We ran vdW-DF-cx on tetragonal Zr₂TiSi₂ (P4/mbm, tetragonal) and found that its DOS near E_F (about ±0.4 eV) is 0.860 states/eV per atom.
We ran HSE06 on P incorporated on the S sublattice (site 2 of 3) in monoclinic NbW₃S₃Se₅ (Pm, monoclinic) (sublattice concentration 1/6) and found that its DOS near E_F (about ±0.4 eV) is 0.277 states/eV per atom.
We ran LDA on WRuCo2 (P4/mmm) and found that its DOS near E_F (about ±0.4 eV) is 0.921 states/eV per atom.
We ran r2SCAN+SOC on La incorporated on the Sc sublattice in hexagonal ScHfPd₆ (P6₃/mmc, hexagonal) (sublattice concentration 1/4) and found that its DOS near E_F (about ±0.4 eV) is 0.360 states/eV per atom.
We ran optPBE-vdW on USi3 (Pm-3m) and found that its DOS near E_F (about ±0.4 eV) is 0.909 states/eV per atom.
We ran MS-B86bl on neutral Re on the Nb site (site 2 of 2) in orthorhombic Nb₂MoReSe₈ (Pmm2, orthorhombic) (24-atom host supercell) and found that its DOS near E_F (about ±0.4 eV) is 0.347 states/eV per atom.
When monoclinic Nb₆Mo₅Al (C2/m, monoclinic) is calculated with SOGGA, the DOS near E_F (about ±0.4 eV) is 0.643 states/eV per atom.
We ran r2SCAN+SOC on Re incorporated on the Pt sublattice (10-fold site) in orthorhombic Pt₃Ge₂ (Cmcm, orthorhombic) (16.7% Re doping) and found that its DOS near E_F (about ±0.4 eV) is 0.459 states/eV per atom.
When Y3Ni8Ga (Cm) is calculated with r²SCAN, the DOS near E_F (about ±0.4 eV) is 0.742 states/eV per atom.
When Li incorporated on the Sb sublattice in famatinite Cu₃SbS₄ (sublattice concentration 1/4) is calculated with r²SCAN, the DOS near E_F (about ±0.4 eV) is 0.484 states/eV per atom.
We ran GGA-PBEsol on monoclinic Ti₄NbMo₃Fe₄ (P2/m, monoclinic) and found that its DOS near E_F (about ±0.4 eV) is 1.097 states/eV per atom.
We ran r²SCAN on monoclinic ZrTa₃C₄ (C2/m, monoclinic) and found that its DOS near E_F (about ±0.4 eV) is 0.285 states/eV per atom.
When neutral He at an interstitial site in tetragonal Ca₃MgIn₁₂ (P4/mmm, tetragonal) (32-atom host supercell) is calculated with GGA-PBEsol, the DOS near E_F (about ±0.4 eV) is 0.443 states/eV per atom.
When BaLa2Zn3 (P4/mmm) is calculated with HISS, the DOS near E_F (about ±0.4 eV) is 0.702 states/eV per atom.
When orthorhombic Zr₆Sc₂Si (Immm, orthorhombic) is calculated with HSE06, the DOS near E_F (about ±0.4 eV) is 0.799 states/eV per atom and the formation energy referenced to the I4/mmm phases of Sc₈Si and Zr₈Si is -10.35 meV atom⁻¹.
We ran r²SCAN on Zn incorporated on the Cu sublattice in tetragonal AuCuIn (I4mm, tetragonal) (sublattice concentration 1/9) and found that its DOS near E_F (about ±0.4 eV) is 0.292 states/eV per atom.